Calculated properties

With r2SCAN, we obtain for a freestanding [100]-oriented nanowire, 0.76 nm in diameter, of Cu$_3$Al [Pmmn] (repeat unit Al$_4$Cu$_{12}$ (16 atoms), axes chosen so that a is shorter than b) (remark: this method missed its lab check on elements' work functions) a Φ of 4.62 eV. Calculations on Na-substituted m-phase ZrO$_2$ (P21/c) with a Na cation fraction of 6.25% and a compensating O-vacancy fraction of 4.69% (zero pressure, one Zr$_{30}$Na$_2$O$_{61}$ SQS) with r2SCAN+rVV10 (remark: not checked against measurements) yield an E − E_Pca2_1 of -40.1 meV per formula unit. With r2SCAN, we obtain for a pair of substitutional titanium (replacing cobalt) and interstitial nitrogen atoms in Co [Fm-3m] (3.08 Å pair in a 108-site cell, 3 host atoms common to both first shells, N–Co coordination number 6) a Ti site moment, m(Ti) of 0.72 μ_B and a N site moment, m(N) of 0.02 μ_B. Calculations on Al(CH3)2Cl adsorbed on Al-terminated Al3Ta(110) precovered with 5.7 I per nm² (1.4 nm² cell) with optB88-vdW//rev-vdW-DF2 (remark: the same calculation in rev-vdW-DF2 missed its lab check on clean surfaces; it binds differently on the clean surface) yield an adsorption energy relative to that on the clean surface (positive = destabilized) of 0.33 eV. Calculations on the aqueous oxidation of the Si-Si bond of SiH(OSiH3)(SiH3)-SiH3 (a cluster model of silicon's native oxide) by H2O2 with F⁻ (extra explicit H2O: 3, etchant: 1 M and preassociated, oxidation: multistep) with PBE0-D3(BJ)/SMD//B3LYP-D4 (remark: this method missed its lab check) yield an activation free energy at 25 °C (largest rise from the reactants or any earlier minimum) of 70.5 kJ/mol and a log10 of the Eyring rate constant per bond (s⁻¹) at 25 °C and 1 M preassociated etchant of 0.4. Calculations on a pair made of a Mg-on-Zr substitution and an Y-on-Zr substitution in monoclinic ZrO$_2$ [P2$_1$/c] (charge 0, spin 1/2, about C1 symmetry, nucleus: O with 1 O at 1.32 Å, 1 Mg at 2.30 Å and 1 Zr at 2.32 Å, with the most spin) with r2SCAN on HSE06 geometries yield a Voronoi spin population of the atom of 0.420 electrons. Calculations on a free-standing (-111) film of 6 cation layers cut from monoclinic (P21/c) Hf0.5Zr0.5O2 (Hf and Zr in alternate planes, bare, doped with 1 Ti for Hf per 44 Å² cell, dopants in the second cation layer) with r2SCAN+rVV10 (remark: not checked against measurements) yield a mean doping-induced bond-vector change in cation layer 1 from the dopant-side face of 0.06 Å, a mean doping-induced bond-vector change in cation layer 2 from the dopant-side face of 0.09 Å, a mean doping-induced bond-vector change in cation layer 3 from the dopant-side face of 0.03 Å, a mean doping-induced bond-vector change in cation layer 4 from the dopant-side face of 0.01 Å, a mean doping-induced bond-vector change in cation layer 5 from the dopant-side face of 0.01 Å and a mean doping-induced bond-vector change in cation layer 6 from the dopant-side face of 0.01 Å. Calculations on a single Pt adatom on clean Ge(100)-p(2×2) with buckled dimers with r2SCAN+rVV10 (remark: a lower site may have been missed; the adatom is metastable, as it's lower once it enters or rearranges the surface) yield a shortest distance to an Ge atom at the most stable adsorption site of 2.30 Å, an adsorption height at the most stable site, measured from the clean surface's topmost atom of 0.43 Å, a Bader charge at the preferred adsorption site of -0.64 e and a magnitude of the adatom's Hirshfeld magnetic moment (spin only) at the lowest-energy site of 0.00 μ_B. Calculations on interstitial Ir in 4H-SiC [P6$_3$mc] (4H polytype, charge +2, spin 1/2, about Cs symmetry, nucleus: C with 4 Si at 1.86 to 2.04 Å and 1 Ir at 2.22 Å, 2.22 Å from the atom with the most spin) with DD-PBE0 on HSE06 geometries (remark: this charge is never the stable one; sensitive to the k-mesh) yield an A$_{iso}$(¹³C) of 30.2 MHz, a dipolar part of the ¹³C hyperfine interaction, (A∥ − A$_{iso}$)/2 of 5.75 MHz and a Voronoi spin population of the atom of 0.062 electrons. Calculations on perovskite SrZrO$_3$ with 1 Zr replaced by Mg and 2 Sr by La in a supercell of 8 formula units (most stable configuration found, fully relaxed, P1 symmetry, pseudocubic a ≤ b ≤ c, clamped single-domain values at 0 K) with r2SCAN+rVV10 with PBEsol's Born charges and ε∞ (remark: not checked against measurements; the cell is polar, so this may be a frozen ferroelectric's response) yield an ε$_r$ along a between E = −1 and +1 MV/cm of 32.0, a field-induced polarization along a at 1 MV/cm (stiffer sense) of 2.74 μC cm⁻², a volumetric energy density on charging to 1 MV cm⁻¹ in the dielectrically stiffer sense along a of 1.36 J/cm³, a dielectric polarisation induced along a by a 1 MV cm⁻¹ field in the higher-permittivity sense of 2.74 μC cm⁻² and a dielectric energy density under 1 MV/cm applied in the more polarizable sense along a of 1.37 J/cm³. With optB88-vdW//rev-vdW-DF2, we obtain for SiHCl$_3$* → SiHCl$_2$* + Cl* over RuSi(110) in the CsCl structure type, Ru/Si-terminated, carrying 6.2 CO/nm² (surface cell area 0.97 nm²) (remark: the same calculation in rev-vdW-DF2 missed its lab check on clean surfaces' barriers; the surface itself rearranges; DFT didn't follow the whole path) an activation energy of the reverse reaction from the separately adsorbed products of 1.97 eV. With ωB97M-V/SMD//B3LYP-D4 with 12 explicit outer waters, we obtain for aqueous [GeF2(OH)]⁻ (trigonal pyramidal, singlet) a total IAO charge on the outer water molecules of -0.21 e. With r2SCAN-D4/SMD//B3LYP-D4, we obtain for the reaction of aqueous OH⁻ and N(CH$_3$)$_4$⁺ with Si(SiH$_3$)F$_2$-H that breaks its Si-H bond (a cluster representing silicon) (with 3 extra water molecules treated explicitly, 1 mol L⁻¹ preassembled etchant, via an associative pathway) (remark: this method missed its lab check; the change with temperature is unreliable; another path, with a much lower barrier, may be taken instead) a log10 of the Eyring rate constant per bond (s⁻¹) at 80 °C and 1 M preassociated etchant of 5.6. Calculations on an isolated Co adatom on Rh(111) under 1.5% biaxial compressive strain with PBEsol yield a shortest interatomic distance to Rh at the top of the lowest hopping barrier of 2.28 Å, a height above the topmost atom of the clean surface at the saddle point of the lowest-barrier hop of 1.81 Å, a Bader partial charge at the lowest-barrier hop's transition state of 0.32 e and an unsigned Hirshfeld spin moment of the adatom in the transition state for the easiest hop of 2.14 μ_B. Calculations on a single Co adatom on the Ag(100) surface with r2SCAN+rVV10 yield a shortest interatomic distance to Ag at the top of the lowest hopping barrier of 2.49 Å, a height above the topmost atom of the clean surface at the saddle point of the lowest-barrier hop of 1.91 Å, a Bader partial charge at the lowest-barrier hop's transition state of 0.17 e and an unsigned Hirshfeld spin moment of the adatom in the transition state for the easiest hop of 2.21 μ_B. Calculations on antipolar o-ZrO$_2$ (Pbca) with 18.8% Tb cation substitution compensated by 4.69% vacancies on the O sublattice (zero pressure, one Zr$_{26}$Tb$_6$O$_{61}$ SQS) with HSE06 on r2SCAN+rVV10 geometries (remark: not checked against measurements; the antipolar phase is strongly distorted; a more distorted form of the stress-free antipolar phase is lower; 4f levels left out) yield a theoretical band gap E$_g$ (counting any defect levels) of 5.0 eV. With r2SCAN ΔSCF on r2SCAN+rVV10 geometries, we obtain for an N atom (in H3N2; bonded to H and N, and to 2 Cu of the surface) of the adsorbed product of the step N2H4 → NHNH2* + H* (N2H4 dissociates at a bond to H) on adsorbate-free Cu (110) facet (adsorbate coverage of 0.93 per nm²) (remark: the product may have lower forms) an E$_B$(N 1s) (E$_F$ = 0, calibrated to one experimental line) of 398.77 eV. With HISS, we obtain for an Ir-on-In substitution in bixbyite In$_2$O$_3$ (In sublattice position coordinated by 6 O atoms, mean separation 2.18 Å, total spin magnetization 3 μB (charge state +3), 2 μB (charge state +2)) a mass-weighted structural difference ΔQ = (Σ m$_i$ ΔR_i²)^½ between charge states +3 and +2 of 1.91 amu^½ Å and a max. atomic displacement, +3/+2 of 0.12 Å. With PBEsol, we obtain for RhAl [Pm-3m] (pure shear stress on the (110) plane in the [1-11] direction) a shear stress (true) at 1.4% applied shear strain of 1.48 GPa, a shear stress (true) at 3.5% applied shear strain of 3.20 GPa, a shear stress (true) at 7% applied shear strain of 4.95 GPa, a shear stress (true) at 10.5% applied shear strain of 7.03 GPa, a shear stress (true) at 14% applied shear strain of 8.94 GPa and a shear stress (true) at 17.5% applied shear strain of 10.7 GPa. Calculations on the breaking of the Si–O bond of Si(OH)$_2$–O by HF accompanied by H$_3$PO$_4$ in aqueous solution, in the Si(OH)$_2$O(SiH$_2$O)$_2$ ring representing strained SiO$_2$ (with 3 extra water molecules treated explicitly, 1 mol L⁻¹ preassembled etchant, via an associative pathway) with ωB97M-V/SMD//B3LYP-D4 (remark: this method missed its lab check) yield an E$_{el}$(reactant complex) − E$_{el}$(separated reactants) of -33.3 kJ/mol, a ΔE$_{elec}$ of TS1 (Si-F formation) vs. separated reactants of -18.6 kJ/mol, an E$_{elec}$ rel. to isolated reactants (INT, adduct) of -37.4 kJ/mol, a relative electronic energy of transition state 2 (Si-O scission and H transfer, separated reactants as zero) of -20.9 kJ/mol and a relative electronic energy of the product complex (separated reactants set to zero) of -69.5 kJ/mol. With DD-PBE0 on HSE06 geometries, we obtain for a pair made of a Cl-on-O substitution and a Li-on-Ga substitution in beta-Ga$_2$O$_3$ [C2/m] (charge 0, spin 1/2, on the Ga site with 4 O at a mean 1.84 Å and the O site with 3 Ga at a mean 1.91 Å, about C1 symmetry, nucleus: Ga with 4 O at 1.83 to 1.86 Å, 3.28 Å from the atom with the most spin) a Voronoi spin population of the atom of -0.002 electrons. With rev-vdW-DF2, we obtain for the reaction Al(iPr-amd)I* → AlI* + iPr-amd* on Al/Cu-terminated θ-CuAl2(101) (iPr-amd: N,N'-diisopropylacetamidinate) (remark: this method puts whole depositions too far uphill) a reaction energy at infinite separation of the adsorbed species of 0.39 eV. Calculations on a pair made of a Mn-on-Ga substitution and a P-on-N substitution in hexagonal GaN (charge +2, C3v symmetry, local vibrational mode: the highest of 2, mainly a stretch of Mn-P, in a phonon gap) with PBEsol at r2SCAN's lattice (remark: its lab check passed, but had no case like this) yield a harmonic vibrational frequency of 456 cm^-1. Calculations on the Zr(OH)$_3$-NHZr(OH)$_3$ + OH⁻ reaction in water (Zr–N cleavage, cluster model of an oxidized Zr nitride surface) (3 more waters included explicitly, 1 mol dm⁻³ etchant, proceeds by hydrolysis) with LC-ωPBE-D3(BJ)/SMD//B3LYP-D4 (remark: this method missed its lab check; the change with temperature is unreliable; the metal has fewer neighbors than in many solids, so may react far more easily than its film; the metal may hold too few waters; ωB97M-V's barriers on metals are below measured ones; forms with a further bridge, which can be much lower, were left out) yield a log10(k$_{Eyring}$/s⁻¹) per bond at 80 °C with 1 mol/L etchant of 3.6. With r2SCAN+rVV10//rev-vdW-DF2, we obtain for solid Au2(C10H17N2)2 (C10H17N2 has SMILES CC1(C)CC2CC(C)(C)[N-]C2=N1) (molecular crystal, space group Pbca, Z = 4) (remark: the same calculation in rev-vdW-DF2 missed its lab check on differences between like compounds; melting and decomposition are ignored) a log₁₀[p$_{vap}$(25 °C)/Pa] of -12.4, a log₁₀[p$_{vap}$(250 °C)/Pa] of 0.1, a log₁₀[p$_{vap}$(300 °C)/Pa] of 1.5, a log₁₀[p$_{vap}$(350 °C)/Pa] of 2.7 and a temperature for a sublimation pressure of 1 Torr of 597 K. With r2SCAN ΔSCF on r2SCAN+rVV10 geometries, we obtain for an N atom (bonded to 2 C, and to 2 Ta of the surface) of intact adsorbed pyridine on bare Ta(110) (coverage 0.81 per nm²) (remark: its lab check passed, but had no case like this) an E$_B$(N 1s) (E$_F$ = 0, calibrated to one experimental line) of 398.60 eV. Calculations on an O atom (bonded to 3 In; 3.24 Å from the defect) at an O vacancy holding one H (charge -1; as H on metal; the missing O was bonded to 2 In and 1 Ga; nearest metals Ga at 1.9 Å, In at 2.1 Å, In at 2.3 Å, In at 3.2 Å and Ga at 3.3 Å) in a-InGaO (In:Ga = 2:1) with HSE06 on r2SCAN geometries (remark: such values missed their lab check; a learned potential made the glass; metals trap two of the electrons, and in HSE06 such forms are almost never as stable as charge +1) yield a NQCC C_Q for ¹⁷O of 6.75 MHz. With PBEsol on HSE06 geometries, we obtain for interstitial O (charge -2; 4.4 Å into the amorphous InGaZnO4 from the interface; nearest its centre are O at 0.0 Å, Ga at 1.9 Å and Ga at 1.9 Å) in a stack of a-SiO$_2$ on a-InGaZnO$_4$ (remark: atoms' shifts narrowly missed their lab check; one small model of the interface; atoms move off their sites) a defect-induced initial-state Ga 2p binding-energy shift for one atom 1.9 Å from the defect center (lower-valued of 2 site types at that distance) of -0.90 eV, a defect-induced initial-state Ga 2p binding-energy shift for one atom 1.9 Å from the defect center (higher-valued of 2 site types at that distance) of -0.60 eV, an initial-state contribution to the defect-induced In 3d binding-energy shift of an atom 2.1 Å from the defect's center of -0.16 eV, an initial-state contribution to the defect-induced Zn 2p binding-energy shift of an atom 2.1 Å from the defect's center of -0.50 eV, an initial-state O 1s BE shift due to the defect for the atom with the 3rd highest of 3 distinct values 2.6 Å from its center of -1.53 eV and a defect-induced ΔE$_B$(O 1s) (initial state, one atom 2.6 Å from the defect center, 2nd highest of 3 distinct values there) of -0.75 eV. With r2SCAN ΔSCF, we obtain for an In atom (with a share of the trapped electrons; neighbours O at 2.07, 2.12 and 2.17 Å; nearest metal In at 2.77 Å; 1.47 Å from the defect) at an O vacancy with one H 2.6 Å away (charge -1; as H on metal; the missing O was bonded to 3 In; the metals nearest to the vacant site are In at 1.5 Å, In at 2.0 Å, In at 2.3 Å, Ga at 3.1 Å and Zn at 3.2 Å) in amorphous In-Ga-Zn-O (In:Ga:Zn = 2:3:1) (remark: not checked against measurements; a learned potential made the glass; metals trap two of the electrons, and in HSE06 such forms are almost never as stable as charge +1; without the cell's charged background, about 0.2 eV higher per unit of positive charge) an In 3d core-level binding energy shift relative to the In average in the defect-free film of -0.65 eV. Calculations on the homogeneous gas-phase protolytic reaction between Hf(OH)$_3$F and H$_2$O producing Hf(OH)$_4$ and HF with ωB97X-D3(BJ) yield a ΔS$_r$(T = 298 K, P = 1 bar) of 5.5 J/(mol K) and a ΔZPE_rxn of -7.1 kJ/mol. Calculations on an ordered monolayer of the phosphonic acid C8H19O3P (R-PO(OH)2 → RPO3* + H2, R = octyl) on Ir(111) (clean surface) (surface density 3.93 molecules per nm², 1 in each cell) with optB88-vdW on rev-vdW-DF2 geometries (remark: not checked against measurements; noisy by about 0.05 eV) yield a work function of the bare surface of 5.77 eV. With r2SCAN+rVV10, we obtain for a C atom (in a molecule with no bond to the surface; bonded to 3 H and Pt; one of 3 alike) of intact adsorbed Pt(MeCp)Me3 on clean NiAl(110) (adsorbate coverage of 1.08 per nm²) a C-H bond distance of 1.09 Å, a C-Pt bond distance of 2.06 Å and a vertical position with respect to the top non-H surface atom prior to adsorption of 6.5 Å.